## Zr4VWN6 (C2/m)
DFT (LDA) results
remark: not the ground state; doubtful: it includes the strain energy of another functional's geometry
enthalpy of mixing ΔH_mix from the Immm end members Zr2VN3 and Zr2WN3: -12.66 meV per atom